DFT results

GaTa3N6 (No. 5) by r²SCAN => formation enthalpy -1.0 eV per atom
LaRhB (No. 14) by r²SCAN => formation enthalpy -0.7 eV per atom
Zr2CrAg (No. 129) by r²SCAN => formation enthalpy 0.0 eV per atom
Fe3CoB3 (No. 63) by r²SCAN => formation enthalpy -0.2 eV per atom
TiCu3P2 (No. 10) by r2SCAN+rVV10 => formation enthalpy -0.4 eV per atom
BiGaO3 (Cmc21) by r2SCAN+rVV10 => formation enthalpy -1.7 eV per atom
YNiTiS5 (No. 143) by r2SCAN+rVV10 => formation enthalpy -1.4 eV per atom
Ti6CrFe5N2 (No. 99) by r²SCAN => formation enthalpy -0.6 eV per atom